DFT results

HgPb<sub>2</sub>S<sub>4</sub>Zn in P3m1 by GLLB-SC → conduction-band effective mass 0.27 mₑ
orthorhombic BaSrCdP$_{2}$ in Cmc2$_{1}$, no. 36, on the lattice of BaSrZnP2 by PBE0 (remark: without LO-TO splitting) → ω<sub>max</sub>(Γ) 286 cm^-1
AgCaSbSr in F-43m by WC (remark: doubtful: the gap is so narrow that the bands may be crossed or inverted) → calculated minimum direct energy gap 0.160 eV
MgAg2SiS4 in I-42m by HSE → θ<sub>D</sub> from elastic constants 274.7 K
Hg2Pb5S4Se3 in R3m by r²SCAN → orientationally averaged effective hole mass (harmonic average) 0.639 mₑ
SiZn<sub>2</sub> in Fm-3m by PET-OMat-S (machine-learned potential) (remark: without LO-TO splitting) → ω<sub>max</sub>(Γ) 218 cm^-1
MgBi4O8 in P-1, +1% biaxial strain in the (001) plane by GGA-PBEsol → average volume per atom 15.3 A^3/atom
AlCuNiTi in F-43m by AM05 (remark: without LO-TO splitting) → ω<sub>max</sub>(Γ) 316 cm^-1